compound & space group & functional & average Bader charge of K [e] & average Bader charge of Ba [e] & average Bader charge of Ta [e] & average Bader charge of S [e] \\
\hline
KBaTaS4 & P21/m & r2SCAN+rVV10 & 0.85 & 1.50 & 2.03 & -1.10 \\